First-principles data

According to LAK on r2SCAN geometries, a Ga atom (bonded to 4 O; 2.90 Å from the defect) at an O vacancy holding one H (charge +1; as H on metal; the missing O was bonded to 2 Ga and 1 Zn; nearest metals Ga at 1.8 Å, Zn at 1.8 Å, Ga at 2.9 Å, Zn at 3.8 Å and Ga at 3.9 Å) in amorphous InGaZnO4 (remark: such values missed their lab check; a learned potential made the glass) has a quadrupole coupling C_Q of ⁷¹Ga of 28.9 MHz.